First-principles data

Formula; Symmetry; Case; Method; Theoretical band gap [eV]
In2CuAu3Sn3; P3m1; (11-20) surface, 6.9 Å film; r²SCAN+SOC; 0.00
Sc2Mo2C3; P-1; -; DFT-HSE06; 0.00
Cl₂N₃S₂V; P1̄, No. 2; -; HSE06+D3; 1.81
NSnTi₂(112̄0) surface; R3m, No. 160; film 7.7 angstroms in thickness; DFT-HSE06; 0.00